Calculated properties

orthorhombic CMgSeSn (#38) / DFT-PBEsol / energy per atom referenced to the I212121 atomic arrangement: 32.08 meV atom⁻¹
triclinic AgInSeTe (#1), P1 atomic arrangement with 58% mixed pairs / optPBE-vdW (remark: doubtful: it includes the strain energy of another functional's geometry) / energy per atom referenced to the I212121 atomic arrangement: -0.652 meV atom⁻¹